{"formula": "LaRu2SiAs", "sg": "I4mm, tetragonal", "xc": "PBEsol", "remark": "without LO-TO splitting", "top zone-centre optical mode [1/cm]": 378}
{"formula": "KCN6O2", "sg": "P-1, triclinic", "xc": "PBEsol", "remark": "without LO-TO splitting", "top zone-centre optical mode [1/cm]": 1607}
{"formula": "LaTiSb2", "sg": "P4/nmm, tetragonal", "xc": "PBEsol", "remark": "without LO-TO splitting", "top zone-centre optical mode [1/cm]": 245}
{"formula": "Cd3O2S", "sg": "Cc, monoclinic", "xc": "MACE-MPA-0+D3(BJ) (machine-learned potential)", "remark": "without LO-TO splitting", "top zone-centre optical mode [1/cm]": 438}
{"formula": "AuPd2InSn2", "sg": "P-3m1, trigonal", "xc": "PET-MAD-S 1.6 (machine-learned potential)", "remark": "without LO-TO splitting", "top zone-centre optical mode [1/cm]": 175}
{"formula": "Sc2Rh4Pt2B", "sg": "I4/mmm, tetragonal", "xc": "SevenNet-0 (machine-learned potential)", "remark": "without LO-TO splitting", "top zone-centre optical mode [1/cm]": 412}
{"formula": "PtAg3", "sg": "R-3m, rhombohedral", "xc": "EAM (force field)", "remark": "without LO-TO splitting", "top zone-centre optical mode [1/cm]": 178}
{"formula": "YH2Cl", "sg": "P6/mmm, hexagonal", "xc": "PET-MAD-S 1.6 (machine-learned potential)", "remark": "without LO-TO splitting", "top zone-centre optical mode [1/cm]": 1324}
{"formula": "TaNb2VN4", "sg": "P-6m2, hexagonal", "xc": "MACE-MPA-0 (machine-learned potential)", "remark": "without LO-TO splitting", "top zone-centre optical mode [1/cm]": 558}
{"formula": "Pt2CuZn", "sg": "R-3m, rhombohedral", "xc": "PBEsol", "remark": "without LO-TO splitting", "top zone-centre optical mode [1/cm]": 241}
{"formula": "Cd2Hg3STe4", "sg": "Cm", "xc": "PET-MAD-S 1.6 (machine-learned potential)", "remark": "without LO-TO splitting", "top zone-centre optical mode [1/cm]": 246}
{"formula": "TiTa8", "sg": "I4/mmm, tetragonal", "xc": "PBEsol", "remark": "without LO-TO splitting", "top zone-centre optical mode [1/cm]": 206}
{"formula": "In3Al2P5", "sg": "C2, monoclinic", "xc": "MACE-MPA-0+D3(BJ) (machine-learned potential)", "remark": "without LO-TO splitting", "top zone-centre optical mode [1/cm]": 422}
{"formula": "In4GaAsSb4", "sg": "Imm2, orthorhombic", "xc": "PBEsol", "remark": "without LO-TO splitting", "top zone-centre optical mode [1/cm]": 205}
{"formula": "Fe5Sn", "sg": "C2/m", "xc": "PET-OMat-S (machine-learned potential)", "remark": "without LO-TO splitting", "top zone-centre optical mode [1/cm]": 309}
{"formula": "Hf2AlN MAX phase", "sg": "P63/mmc", "xc": "PBEsol", "remark": "without LO-TO splitting", "top zone-centre optical mode [1/cm]": 548}